formula	space group	theory	calculated density [g cm⁻³]	ΔE vs. competing phases [meV atom⁻¹]	cohesive energy per atom [eV atom⁻¹]
Mn7ThO12	No. 1	r²SCAN	6.21	97	5.43